First-principles data

[HSE06] Mg6SeS5 (space group C2/m, no. 12): maximum directional lattice thermal conductivity κ_lat at T = 300 K (BTE with HSE06 force constants) = 6.34 W/(m·K)
[r2SCAN] La2Fe2Ni15 (space group R-3m, no. 166): E_form = -0.15 eV per atom
[r2SCAN] Sc3TiN4 (space group Pm-3m, no. 221): density = 4.58 g/cm³, decomposition energy ΔEd (compound minus competing phases) = 22 meV per atom, cohesive energy (E_coh) = 6.59 eV per atom, density of states at the Fermi energy = 0.16 per eV per atom
[r2SCAN+rVV10] Ta8Ir (space group I4/mmm, no. 139): photon-energy span of the hyperbolic band = 0.00 eV, metric chroma (C*) = 5, lightness L* = 81, colour coordinate a* = 1, b* component in CIE L*a*b* color space = 5, minimum plasma energy over polarizations = 4.48 eV
[Boltzmann equation in r2SCAN+rVV10] CuGaSnS4 (space group I-4, no. 82): κL,max/κL,min at 300 K (r2SCAN, BTE) = 1.31, smallest principal value of the lattice thermal conductivity tensor at 300 K from the Boltzmann transport equation with r²SCAN = 8.73 W/(m·K), average frequency-normalised phonon broadening at 300 K from r2SCAN including dispersion interactions = 1.2 %, Tr(κL)/3 at 300 K from DFT (r2SCAN) and the Boltzmann transport equation = 9.65 W/(m·K)
[r2SCAN] YFe4Al (2 1 1) (space group F-43m, no. 216): surface energy γ = 1.74 J m-2
[r2SCAN] LiCaNi2Ge2 (space group Pmn21), (012) surface, no spin: surface energy γ = 0.99 J m-2
[r2SCAN] Nd3In4Ge (space group I4/mcm, no. 140): cell volume per atom = 26.8 Å³/atom